Computed values

Rb2AuBr in Cmcm
functional: DFT-PBEsol
lowest zone-center optical phonon frequency (negative if imaginary): 19.66 cm⁻¹

Ga2Al4P3As3 in P3m1, trigonal
functional: DFT-PBEsol
remark: doubtful
average high-frequency dielectric constant: 9.764
zero-frequency electronic refractive index (directional average): 3.125